DFT results

We ran r²SCAN+rVV10 on the reaction Al-O + NH3 → Al-NH2 + H-O of one molecule with one Al-O bond in Zr2Al2O7 in non-crystalline form (at one 1.79 Å bond picked for a low product, with the attacked Al bonded to 4 O, and the leaving O to 2 Al and 1 Zr at angles of 112° and 135° to the bond, at the transition state) (remark: a learned potential made the glass; other bonds change too; the attacked bond doesn't fully break) and found that its Bader charge of the attacked Al is 2.49 e, its Bader charge of the leaving O is -1.46 e, its Bader charge of the molecule's N is -1.60 e and its Bader charge of the transferred H is 0.61 e.

We ran transition-state theory on rev-vdW-DF2//r²SCAN+rVV10 on the reaction WF5* → WF4* + F* (further dissociation; following WF6 → WF5* + F*; the grafted W is bonded to three Ru of the surface) on bare Ru(0001) (1.01 nm² cell) (remark: not checked against measurements) and found that its log10 of the rate constant of crossing the barrier in s⁻¹ (100 °C) is 11.2, its log10 of the rate constant of crossing the barrier in s⁻¹ (200 °C) is 11.6, its log10 of the rate constant of crossing the barrier in s⁻¹ (300 °C) is 11.9 and its log10 of the rate constant of crossing the barrier in s⁻¹ (400 °C) is 12.1.

We ran HSE06 + Boltzmann transport with a constant mean free path on Ta3B4 (tantalum boride) (Immm) (r2SCAN structure, axes a < b < c) (remark: the same calculation in r2SCAN missed its lab check) and found that its apparent carrier density from the size of the mean Hall coefficient at 295 K is 5.51 ×10²² cm⁻³ and its Hall mobility at 295 K per nm of mean free path is 1.05 cm²/(V s).

We ran PBE0-D4//rev-vdW-DF2 on solid Zn(C8H16NS2)2 (C8H16NS2 has SMILES CCCN(C(=S)[S-])C(C)CC) (molecular crystal, space group P21/c, 4 formula units per primitive cell, an ordered model of a disordered crystal) (remark: the same calculation in rev-vdW-DF2 missed its lab check on differences between like compounds; melting and decomposition are ignored; this method overstates metal-organics' vapor pressures, on average over tenfold) and found that its log10 of the vapor pressure in Pa (25 °C) is -6.0, its log10 of the vapor pressure in Pa (175 °C) is 2.8, its log10 of the vapor pressure in Pa (225 °C) is 4.6, its log10 of the vapor pressure in Pa (275 °C) is 6.0 and its sublimation temperature at a vapor pressure of 1 Torr is 431 K.